DFT results

We ran B2GP-PLYP-D3(BJ)//ωB97X-D3(BJ) on the gas-phase ionizing electron–RuO2H2 collision yielding O + Ru(O)H2⁺ + 2e with the ion in a rearranged structure (remark: not checked against measurements) and found that its thermodynamic threshold (T = 0 K) is 14.11 eV. When an O vacancy near the interface of Al2O3 on Si(001) (3.8 Å into the amorphous Al2O3 from interface 2, the lower (001) face of Si against Al2O3, at a site bonded to 3 Al) is calculated with HSE06 (remark: one site in one model; one charge is only metastable; includes a wider rearrangement of the stack; not converged with the cell's size; this method missed its lab check), the Fermi energy relative to the Si VBM at which charge states +1 and 0 are equally stable is -0.07 eV, the trap level depth E_c − E_t for the +1/0 transition, relative to E_c of silicon is 1.20 eV, the trap energy E_T − E_V for the +1/0 transition, with respect to the a-Al2O3 valence band is 3.04 eV and the (+1/0) charge transition level below the CBM of amorphous Al2O3 is 2.39 eV.